Simulation summary

Formula; System; Functional; Remark; max. recoil KE of any C slab atom [eV]
(0001) surface of graphite; one impact of a neutral 5 eV Ar atom, angle to normal: 60°, impact parameters: 1.74 Å and 1.03 Å (two top-layer C atoms), slab temperature: 0 K; r2SCAN molecular dynamics; "the total energy wasn't well conserved; one trajectory, not a mean"; 0.25